{"formula": "InGa3Se4", "sg": "Cm", "case": "+0.75% uniaxial strain along [100]", "xc": "PBE+D3", "m_e* [m0]": 0.10}
{"formula": "akimotoite (MgSiO3)", "case": "under biaxial strain of -3% in the (0001) plane", "xc": "PBEsol", "m_e* [m0]": 0.40}
{"formula": "Nb2O5", "sg": "Pmm2", "case": "under biaxial strain of +4.5% in the (001) plane", "lab value": "Nb2O5 (α): electron mass 4 m_e (oxygen-deficient, n-type, Seebeck effect)", "xc": "PBE", "m_e* [m0]": 0.54}
{"formula": "cubic TiBaO3", "case": "uniaxial [001] strain of +1%", "lab value": "unstrained TiBaO3 (phase not stated): electron mass 10 m_e (smallest effective mass, slightly oxygen-deficient)", "xc": "LDA", "remark": "doubtful: the differences between the cells may be largely numerical noise or rounding", "m_e* [m0]": 0.54}
{"formula": "Ti2ZrBa3O9", "sg": "Pmm2", "case": "pressurized to 1.5 GPa", "xc": "PBEsol", "m_e* [m0]": 0.70}
{"formula": "In2TeSe", "sg": "Cm", "case": "uniaxial [100] strain of -2.4%", "xc": "r2SCAN", "m_e* [m0]": 0.11}
{"formula": "Al3GaIn2P6", "sg": "P-4m2", "case": "under biaxial strain of -2% in the (110) plane", "xc": "PBEsol", "remark": "doubtful", "m_e* [m0]": 0.34}
{"formula": "ScGa2In3N6", "sg": "C2/m", "case": "+1% uniaxial strain along [001]", "xc": "PBEsol", "m_e* [m0]": 0.14}
{"formula": "RbCs2AsBr6", "sg": "Fm-3m", "case": "under biaxial strain of +1.5% in the (001) plane", "xc": "r2SCAN", "m_e* [m0]": 0.54}
{"formula": "TiSi5C6", "sg": "P3m1", "xc": "GFN1-xTB (tight binding)", "m_e* [m0]": 1.42}
{"formula": "WCa3O6", "sg": "R-3", "xc": "rSCAN", "m_e* [m0]": 1.68}
{"formula": "Cd2I3Cl", "sg": "R-3m", "case": "+1.6% (0001) biaxial strain, out-of-plane dimension fixed", "xc": "vdW-DF-cx", "m_e* [m0]": 0.45}
{"formula": "GaAl3As4", "sg": "P-43m", "case": "under biaxial strain of +1.5% in the (111) plane", "xc": "PBE", "m_e* [m0]": 0.14}
{"formula": "ZnCdH2F2", "sg": "Cmmm", "xc": "PBEsol", "m_e* [m0]": 0.33}
{"formula": "In2SeS", "case": "sheet", "xc": "PBE", "m_e* [m0]": 0.21}
{"formula": "KO4Cl", "sg": "I4_1/a", "xc": "r2SCAN", "m_e* [m0]": 0.61}